Q: What does DFT-r2SCAN give for RhCu2In [P4/mmm]?
A: The unit cell dimension a is 3.796 angstrom, the c is 3.936 angstrom, the mass per unit volume is 10.09 g/cm^3, the avg. NN distance r_NN is 2.684 angstrom, the shortest Cu–X distance (X in the first shell) is 2.684 angstrom and the longest Cu bond length in the first coordination shell is 2.734 angstrom.

Q: What does DFT-r2SCAN give for Cu2HfAs2 [P-3m1]?
A: The unit cell dimension a is 3.920 angstrom, the c is 6.353 angstrom, the mass per unit volume is 8.945 g/cm^3 and the avg. NN distance r_NN is 2.470 angstrom.

Task: estimate the DFT-r2SCAN result for Cu2SnS3 (dicopper tin trisulfide) [Imm2] (biaxially strained by -1% in the (001) plane).
Answer: unit cell dimension a 3.838 angstrom, lattice parameter b 11.38 angstrom, c 5.451 angstrom, mass per unit volume 4.772 g/cm^3, avg. NN distance r_NN 2.312 angstrom and shortest S–X distance (X in the first shell) 2.286 angstrom
In experiments on unstrained Cu2SnS3 (cubic, F-43m), the density is 4.69 g/cm³ (X-ray density from lattice parameters).

Task: estimate the DFT-r2SCAN result for Al3NPAs [Imm2] (+0.5% uniaxial strain along [010]).
Answer: unit cell dimension a 3.675 angstrom, lattice parameter b 3.697 angstrom, c 15.10 angstrom, mass per unit volume 3.250 g/cm^3, avg. NN distance r_NN 2.184 angstrom and shortest N–X distance (X in the first shell) 2.023 angstrom

Q: What does DFT-r2SCAN give for SrHfV2O8 [C2/m] (-1.5% strain applied along the [001] axis)?
A: The unit cell dimension a is 8.780 angstrom, the lattice parameter b is 5.755 angstrom, the c is 7.234 angstrom, the mass per unit volume is 4.507 g/cm^3, the avg. NN distance r_NN is 1.798 angstrom and the shortest O–X distance (X in the first shell) is 1.642 angstrom.

Q: What does DFT-PBEsol give for MgHgS2 [P-4m2] (pressurized to 4 GPa)?
A: The unit cell dimension a is 4.062 angstrom, the c is 5.455 angstrom, the mass per unit volume is 5.331 g/cm^3, the avg. NN distance r_NN is 2.421 angstrom, the shortest Mg–X distance (X in the first shell) is 2.395 angstrom and the longest Mg bond length in the first coordination shell is 2.395 angstrom.

Task: estimate the DFT-HSE06 result for NaBO2 (sodium metaborate) [Cmc2_1] (-3% strain applied along the [010] axis).
Answer: unit cell dimension a 4.240 angstrom, lattice parameter b 11.21 angstrom, c 4.459 angstrom, mass per unit volume 2.062 g/cm^3, avg. NN distance r_NN 1.578 angstrom and shortest Na–X distance (X in the first shell) 2.279 angstrom
Measurements on unstrained NaBO2 (R-3c) find a density of 2464 kg/m³ (298 K).

Q: What does DFT-r2SCAN give for VW [P4/nmm]?
A: The unit cell dimension a is 3.082 angstrom, the c is 6.121 angstrom, the mass per unit volume is 13.41 g/cm^3 and the avg. NN distance r_NN is 2.645 angstrom.

Q: What does DFT-r2SCAN give for NaLiAg2HfS4 [P-42m] (biaxially strained by -1% in the (001) plane)?
A: The unit cell dimension a is 5.986 angstrom, the c is 6.147 angstrom, the mass per unit volume is 4.164 g/cm^3, the avg. NN distance r_NN is 2.496 angstrom, the shortest Hf–X distance (X in the first shell) is 2.394 angstrom and the longest Hf bond length in the first coordination shell is 2.394 angstrom.

Task: estimate the DFT-r2SCAN result for In2Ga2NAs3 [Cm].
Answer: unit cell dimension a 12.90 angstrom, lattice parameter b 3.976 angstrom, c 6.932 angstrom, mass per unit volume 5.759 g/cm^3, avg. NN distance r_NN 2.268 angstrom and β (conventional cell) 99.67 deg

Q: What does DFT-r2SCAN give for SnGe3 [R-3m]?
A: The unit cell dimension a is 4.179 angstrom, the c is 40.99 angstrom, the mass per unit volume is 5.409 g/cm^3 and the avg. NN distance r_NN is 2.494 angstrom.

Task: estimate the DFT-r2SCAN result for ZrTi2N [C2/m].
Answer: unit cell dimension a 4.663 angstrom, lattice parameter b 8.492 angstrom, c 3.059 angstrom, mass per unit volume 5.510 g/cm^3, avg. NN distance r_NN 2.119 angstrom and average distance from N to its 4 nearest neighbors 2.048 angstrom

Task: estimate the DFT-r2SCAN result for CsCl2 [I4/mmm].
Answer: unit cell dimension a 4.775 angstrom, c 20.76 angstrom, mass per unit volume 2.859 g/cm^3, avg. NN distance r_NN 2.793 angstrom, shortest Cl–X distance (X in the first shell) 2.172 angstrom and longest Cl bond length in the first coordination shell 2.751 angstrom

Task: estimate the DFT-r2SCAN result for RuGe2 [C2/m] (+1% strain applied along the [100] axis).
Answer: unit cell dimension a 9.089 angstrom, lattice parameter b 3.083 angstrom, c 7.687 angstrom, mass per unit volume 8.716 g/cm^3, avg. NN distance r_NN 2.498 angstrom and shortest Ge–X distance (X in the first shell) 2.425 angstrom

Q: What does DFT-r2SCAN give for GaTaO4 [Cmmm] (+3% uniaxial strain along [100])?
A: The unit cell dimension a is 6.679 angstrom, the lattice parameter b is 6.668 angstrom, the c is 3.016 angstrom, the mass per unit volume is 7.779 g/cm^3, the avg. NN distance r_NN is 1.998 angstrom and the shortest Ta–X distance (X in the first shell) is 1.988 angstrom.

Q: What does DFT-r2SCAN give for SnSi7C8 [F-43m]?
A: The unit cell dimension a is 8.891 angstrom, the mass per unit volume is 3.887 g/cm^3 and the avg. NN distance r_NN is 1.900 angstrom.

Task: estimate the DFT-PBEsol result for Fe3GaAl2 [P4/mmm].
Answer: unit cell dimension a 2.851 angstrom, c 8.525 angstrom, mass per unit volume 6.980 g/cm^3, avg. NN distance r_NN 2.457 angstrom, shortest Ga–X distance (X in the first shell) 2.458 angstrom and longest Ga bond length in the first coordination shell 2.458 angstrom

Task: estimate the DFT-r2SCAN result for Lu3ScB8 [P6/mmm].
Answer: unit cell dimension a 6.419 angstrom, c 3.651 angstrom, mass per unit volume 8.367 g/cm^3, avg. NN distance r_NN 2.094 angstrom, shortest B–X distance (X in the first shell) 1.831 angstrom and longest B bond length in the first coordination shell 1.875 angstrom

Task: estimate the DFT-r2SCAN result for In7PAs6 [R3m] (+1% strain applied along the [11-20] axis).
Answer: unit cell dimension a 4.299 angstrom, c 73.56 angstrom, mass per unit volume 5.398 g/cm^3, avg. NN distance r_NN 2.626 angstrom, shortest In–X distance (X in the first shell) 2.565 angstrom and longest In bond length in the first coordination shell 2.646 angstrom

Q: What does DFT-r2SCAN give for rhombohedral lanthanum aluminium oxide [R-3c] (+2% strain applied along the [11-20] axis)?
A: The unit cell dimension a is 5.362 angstrom, the c is 13.08 angstrom, the mass per unit volume is 6.459 g/cm^3, the avg. NN distance r_NN is 2.025 angstrom, the shortest O–X distance (X in the first shell) is 1.892 angstrom and the longest O bond length in the first coordination shell is 1.920 angstrom.
When unstrained LaAlO3 (perovskite, R-3c) is measured, a = 3.793 Å (pseudocubic perovskite cell). When unstrained LaAlO3 (pseudocubic perovskite, R-3c) is measured, the density is 6.51 g/cm³ (single crystal, 298 K).

Task: estimate the DFT-r2SCAN result for Cd2Mg2S3Se [Pmm2] (pressurized to 2 GPa).
Answer: unit cell dimension a 4.093 angstrom, lattice parameter b 4.102 angstrom, c 11.45 angstrom, mass per unit volume 3.875 g/cm^3, avg. NN distance r_NN 2.467 angstrom and shortest Se–X distance (X in the first shell) 2.526 angstrom

Task: estimate the DFT-HSE06 result for CdBe3S3Se [Pmm2] (-3% strain applied along the [100] axis).
Answer: unit cell dimension a 3.503 angstrom, lattice parameter b 3.615 angstrom, c 10.79 angstrom, mass per unit volume 3.824 g/cm^3, avg. NN distance r_NN 2.178 angstrom and shortest Cd–X distance (X in the first shell) 2.496 angstrom

Task: estimate the DFT-r2SCAN result for GeSi5 [P3m1] (-2.25% biaxial strain in the (0001) plane).
Answer: unit cell dimension a 3.784 angstrom, c 9.564 angstrom, mass per unit volume 2.983 g/cm^3, avg. NN distance r_NN 2.335 angstrom, shortest Si–X distance (X in the first shell) 2.328 angstrom and longest Si bond length in the first coordination shell 2.396 angstrom

Task: estimate the DFT-r2SCAN result for GaBAs2 [P3m1] (biaxially strained by -1.2% in the (0001) plane).
Answer: unit cell dimension a 3.632 angstrom, c 6.200 angstrom, mass per unit volume 5.401 g/cm^3, avg. NN distance r_NN 2.175 angstrom, shortest B–X distance (X in the first shell) 2.085 angstrom and longest B bond length in the first coordination shell 2.198 angstrom